Q: What does GGA-PBEsol give for barium neodymium niobate (Ba₂NdNbO₆) [No. 12]?
A: The max. atomic spin moment ms is 2.789 Bohr magnetons.

Task: estimate the GGA-PBEsol result for the Ti(In) defect in In₂Ba₃O₅F₂ [No. 139] (1 in 4).
Answer: theoretical largest eigenvalue gap in the neighborhood of the Fermi level 1.955 eV and theoretical energy separation between the highest filled and lowest empty states 0.000 eV

Task: estimate the SevenNet-0 (machine-learned potential) result for a two-dimensional crystal of ordered Sn₀.₇₅Ge₀.₂₅C (remark: doubtful: the cell and its end members may not have kept one structure).
Answer: mixing enthalpy ΔH_mix with respect to GeC and SnC in the same 2D structure 9.365 meV per atom

Q: What does GGA-PBE give for the (110) surface of zinc telluride (ZnTe) [No. 216] (13.1 Å film)?
A: The E_surf is 0.24 J/m².
When it is measured, the surface energy is 0.56 J/m² ((110) face, fracture energy, fracture experiments).